r2SCAN gives an O atom (neighbours In at 2.07 Å (which has 5 O), In at 2.15 Å (6 O), In at 2.17 Å (4 O), In at 2.27 Å (6 O); 2.79 Å from the defect) at an O vacancy (charge +1; the missing O was bonded to 3 In; nearest metals In at 2.0 Å, In at 2.2 Å, In at 2.3 Å, Ga at 3.3 Å and Ga at 3.7 Å) in underdense amorphous InGaZnO4 of density 4.75 g/cm³ (remark: not checked against measurements; a learned potential made the glass; this form is never the stable one in HSE06) an isotropic ¹⁷O hyperfine coupling of -84.0 MHz, a principal ¹⁷O hyperfine value (smallest in size) of -68.0 MHz, a principal ¹⁷O hyperfine value (middle in size) of -68.0 MHz and a principal ¹⁷O hyperfine value (largest in size) of -115 MHz.
LAK on r2SCAN geometries predicts that an O atom (neighbours Zn at 1.99 Å (which has 4 O), In at 2.22 Å (5 O), In at 2.24 Å (6 O), In at 2.24 Å (6 O); 2.52 Å from the defect) with the most spin in its sphere at interstitial H (charge 0; as H on metal; nearest metals Zn at 1.7 Å, Zn at 1.8 Å, In at 2.4 Å, Zn at 3.2 Å and In at 3.3 Å) in amorphous In-Zn oxide (In:Zn = 1:1) (remark: a learned potential made the glass; the structure isn't a minimum in HSE06; this form is never the stable one in HSE06) has an isotropic ¹⁷O hyperfine coupling of -35.6 MHz, a principal ¹⁷O hyperfine value (smallest in size) of -10.2 MHz, a principal ¹⁷O hyperfine value (middle in size) of -10.8 MHz and a principal ¹⁷O hyperfine value (largest in size) of -86.0 MHz.